DFT results

Ta2W2Se7Te in P1 was studied in r2SCAN+D3(BJ), where its formation enthalpy equals -0.68 eV/atom.